Computed values

According to r²SCAN, a (001)-oriented surface of HfNbSn (I4/mmm) (t_film = 22.7 Å) has a density of states within about 0.2 eV of the Fermi level of 0.431 states/eV per atom.
At the r²SCAN level, a (001)-oriented surface of Zr2Ag4Zn3 (Fmmm) (t_film = 13.4 Å) shows a surface energy of 1.27 J/m².
At the vdW-DF level, a (11-20)-oriented surface of BaLaNO (R3m) (t_film = 7.5 Å) shows a calculated smallest direct gap of 1.473 eV.
According to rev-vdW-DF2, Ca3PtZn3 (P-1) has a density of states within about 0.4 eV of the Fermi level of 0.601 states/eV per atom.
According to r²SCAN+D3(BJ), As substituting for S (site 1 of 4) in Bi5SbS4Te5 (P3m1) (1 in 12) has a substitution energy of 1.29 eV.
At the EAM (force field) level, a (110)-oriented surface of PtAu3 (Pmmm) (t_film = 4.6 Å) shows a surface energy of 0.55 J/m².
According to GGA-PBEsol, a neutral vacancy on the sulfur sublattice (V_S) in Sc3S2 (R-3m) (supercell size: 35 atoms, chemical potential limit: Sc-rich) has a formation energy of 0.16 eV.
According to r²SCAN, a neutral vacancy on the potassium sublattice (V_K) (site 2 of 2) in K3Ta2FeO9 (P-3m1) (pure-element reservoirs, 30-atom supercell) has a formation energy of 4.68 eV.
According to r²SCAN, a neutral vacancy on the indium sublattice (V_In) (site 4 of 6) in In6GaSb7 (P1) (supercell of 28 atoms) has a mean outward shift of the defect site's first shell of neighbours of -0.350 Å and a largest shift of a host atom of 0.384 Å.
According to DFT-LDA, a (10-10)-oriented surface of Y3PtAl3Ge2 (P-62m) (t_film = 12.0 Å) has a density of states within about 0.2 eV of the Fermi level of 0.271 states/eV per atom.
According to v2-sregTM, Al substituting for In in Mg2Rh3In (P4/mmm) (1 in 4) has a density of states within about 0.4 eV of the Fermi level of 0.439 states/eV per atom.
At the PET-OMat-S (machine-learned potential) level, cobalt substituting for rhodium (Co_Rh) (next to 3 Ir and 9 Rh) in IrRh4 (R-3m) (site fraction 1/28) shows a substitution energy of 0.22 eV.
At the GGA-PBEsol level, Y substituting for La in La2NiAl4Ge2 (I4/mmm) (1 in 8) (remark: doubtful: it relaxed to a cell whose proportions differ from the given one's by over 8%) shows a density of states within about 0.4 eV of the Fermi level of 0.421 states/eV per atom.
According to SOGGA, HfNi6Si6 (P6/mmm) (remark: doubtful: it includes the strain energy of another functional's geometry) has a formation energy of -0.71 eV per atom.
At the r²SCAN level, a (11-20)-oriented surface of Hf4GaAsN2 (P-6m2) (t_film = 6.6 Å) shows a surface energy of 1.79 J/m².
According to GGA-PBEsol, a (100)-oriented surface of Ni4Au3 (I4/mmm) (t_film = 4.1 Å) has a magnetic moment of 0.43 μB per atom.